formula & system & functional & remark & thermochemical threshold E$_{th}$(0 K) [eV] \\
\hline
gas-phase dissociative ionization e⁻ + BH2(OtBu) → BH(OtBu)⁺ + H + 2 e⁻ & - & CCSD(T)//ωB97X-D3(BJ) & not checked against measurements & 10.17 \\
the gas-phase dissociative electron attachment e⁻ + 4-FC6H4NH2 → C6H4F⁻ (SMILES Fc1cc[c]cc1) + NH2 & parent molecule: 4-fluoroaniline & ωB97M-V//ωB97X-D3(BJ) & not checked against measurements & 3.13 \\
electron-induced heterolytic cleavage BCl$_2$Br → BCl$_2$⁺ + Br⁻ in the gas phase & - & PBE0-D3(BJ)//ωB97X-D3(BJ) & not checked against measurements & 8.41 \\
electron-induced heterolytic cleavage SeI$_4$ → SeI$_3$⁺ + I⁻ in the gas phase & - & CCSD(T)//ωB97X-D3(BJ) & not checked against measurements & 5.11 \\